{"compound": "orthorhombic TiSi (titanium monosilicide)", "space_group": "Cmmm", "system": "Vac_Si^0 defect, 32-atom host supercell, Ti-rich regime", "method": "MACE-MPA-0 (machine-learned potential)", "E_form [eV]": 0.74}
{"compound": "4H-ZnS", "space_group": "P63mc", "system": "neutral S vacancy (site 2 of 2), 32-atom cell, Zn-rich", "method": "LDA", "remark": "doubtful: it includes the strain energy of another functional's geometry", "E_form [eV]": 2.67}